First-principles data

When Sb on Si's site in α-quartz SiO2 (space group P3221) (charge 0, spin 1/2, about C1 symmetry, nucleus: O with 1 Si at 1.62 Å and 1 Sb at 1.97 Å, 1.97 Å from the atom with the most spin) is calculated with HSE, the ¹⁷O isotropic hyperfine coupling constant is -99.7 MHz, the axial component of the ¹⁷O hyperfine tensor, (A∥ − A<sub>iso</sub>)/2 is -40.9 MHz, the ¹⁷O NQCC is -5.02 MHz, the EFG asymmetry (V<sub>xx</sub> − V<sub>yy</sub>)/V<sub>zz</sub> is 0.87, the net unpaired spin inside the atomic Voronoi polyhedron is 0.234 electrons and the PAW-sphere s spin population of the atom is 0.013 electrons.

When Mn on Hf's site in monoclinic HfO2 (space group P21/c) (charge 0, spin 3/2, about C1 symmetry, nucleus: O with 1 Mn at 2.05 Å and 3 Hf at 2.16 to 2.27 Å, 2.05 Å from the atom with the most spin) is calculated with PBEsol on HSE06 geometries, the ¹⁷O isotropic hyperfine coupling constant is -0.56 MHz, the axial component of the ¹⁷O hyperfine tensor, (A∥ − A<sub>iso</sub>)/2 is 1.64 MHz, the ¹⁷O NQCC is -2.60 MHz and the net unpaired spin inside the atomic Voronoi polyhedron is 0.003 electrons.